Simulation summary

crystal, symmetry, system, functional, volume [Å³/atom]
GeO8Ti3, R3m, (0001)-plane biaxial strain: +3.6%, LDA, 23.3